Simulation summary

Compound, Space group, Method, Result
ErO(OH), No. 11, r2SCAN, electric field gradient V_zz at H 4.50 ×10²¹ V/m²; asymmetry parameter η of the H EFG tensor 0.00; H quadrupolar coupling constant C_Q (absolute value) 0.311 MHz; highest H NQR frequency 0.233 MHz
Y5Ge2Sb, No. 140, r2SCAN, electric field gradient V_zz at Ge -3.44 ×10²¹ V/m²; asymmetry parameter η of the Ge EFG tensor 0.73; Ge quadrupolar coupling constant C_Q (absolute value) 16.3 MHz; highest Ge NQR frequency 2.60 MHz; electric field gradient V_zz at Sb 1.50 ×10²¹ V/m²; asymmetry parameter η of the Sb EFG tensor 0.00
C22H24N6O12Zn2, P-1, r2SCAN+rVV10, electric field gradient V_zz at Zn -4.80 ×10²¹ V/m²; asymmetry parameter η of the Zn EFG tensor 0.11; Zn quadrupolar coupling constant C_Q (absolute value) 14.2 MHz; highest Zn NQR frequency 4.24 MHz
Sc5InGa3, P63/mcm, r2SCAN, electric field gradient V_zz at In -1.24 ×10²¹ V/m²; asymmetry parameter η of the In EFG tensor 0.00; In quadrupolar coupling constant C_Q (absolute value) 23.1 MHz; highest In NQR frequency 3.85 MHz; electric field gradient V_zz at Ga -5.52 ×10²¹ V/m²; asymmetry parameter η of the Ga EFG tensor 0.01
C10H4ClMnO4S, P-1, r2SCAN+rVV10, electric field gradient V_zz at Mn -4.08 ×10²¹ V/m²; asymmetry parameter η of the Mn EFG tensor 0.18; Mn quadrupolar coupling constant C_Q (absolute value) 32.5 MHz; highest Mn NQR frequency 9.69 MHz; electric field gradient V_zz at S 15.4 ×10²¹ V/m²; asymmetry parameter η of the S EFG tensor 0.77
chalcopyrite AgInS2, I-42d, r2SCAN, electric field gradient V_zz at S -7.16 ×10²¹ V/m²; asymmetry parameter η of the S EFG tensor 0.77; S quadrupolar coupling constant C_Q (absolute value) 12.0 MHz; highest S NQR frequency 6.58 MHz
Sr2PdSnO6, No. 14, r2SCAN, electric field gradient V_zz at Sr -4.84 ×10²¹ V/m²; asymmetry parameter η of the Sr EFG tensor 0.57; Sr quadrupolar coupling constant C_Q (absolute value) 35.7 MHz; highest Sr NQR frequency 5.79 MHz; electric field gradient V_zz at Sn 0.61 ×10²¹ V/m²; asymmetry parameter η of the Sn EFG tensor 0.80
K4P2S6·4H2O, P21/c, r2SCAN, electric field gradient V_zz at P -0.57 ×10²¹ V/m²; asymmetry parameter η of the P EFG tensor 0.77